Task: estimate the LAK ΔSCF on r²SCAN geometries result for a Ti atom (bonded to 1 O at 1.89 Å and 5 N at 2.05 to 2.16 Å; bonded to the added O; in the electrode's outer plane) at interstitial O (1.7 Å into the amorphous HfO2 from the electrode's outer plane) in a stack of TiN(001)/a-HfO2/TiN(001) stack (remark: atoms' shifts narrowly missed their lab check; one small model of the interface; the stack has a lower, rebuilt form; includes a wider rearrangement of the stack; atoms move off their sites).
Answer: Ti 2p chemical shift relative to the same atom in the absence of the defect 0.19 eV